First-principles data

Ge(100)-(2×1), with one H on each dimer atom, reaction Ge-H* + Ge2H6 → Ge-GeH3* + GeH4, 1.28 nm² cell
functional: HSE06-D3(BJ)//r2SCAN+rVV10
remark: not checked against measurements
E(adsorbed products) − E(separated reactants): -0.61 eV
overall reaction energy, separated reactants to separated products: -0.39 eV
gaseous product desorption energy: 0.23 eV